When the reaction Ru(CH3)Cp(CO)2* → Ru(CH3)(CO)2* + (Cp)* on Ru(0001) is calculated with r2SCAN+rVV10//rev-vdW-DF2 (remark: the same calculation in rev-vdW-DF2 missed its lab check; it probably has a faster way to split; DFT didn't follow the whole path), the activation energy (E$_a$) relative to the adsorbed reactant state is 0.82 eV and the transition-state energy relative to the gas-phase reactant is -2.52 eV.
We ran RPBE//rev-vdW-DF2 on the elementary step N$_2$H$_4$* → NH$_2$NH* + H* on Br-covered Mo(110) with 3.6 preadsorbed Br atoms per nm² (surface cell area 1.12 nm²) and found that its activation energy (E$_a$) relative to the adsorbed reactant state is 0.68 eV, its reverse activation energy relative to the separately adsorbed products is 1.57 eV and its coverage-induced shift of the transition-state energy from its clean-surface value, both relative to the gas phase is 0.07 eV.